DFT results

With r²SCAN+rVV10, we obtain for a full inhibitor layer of hexanethiol (bound by HexSH → C6H13S* + ½ H2) on bare ruthenium(0001) (1.57 nm² surface unit cell, packing density 5.7 molecules/nm²) a mean S-Ru bond length to the surface of 2.37 Å, a mean q$_B$ of the largest adsorbed fragment of each molecule of -0.35 e and a change in cell dipole moment relative to the uninhibited surface, positive with the positive end outward of 2.05 e Å.